HISS gives Sc8BiSbTe6 (#42) (remark: doubtful: it includes the strain energy of another functional's geometry) a Sc4SbTe3–Sc4BiTe3 mixing energy (Pmm2 endmembers as reference) of -0.295 meV/atom.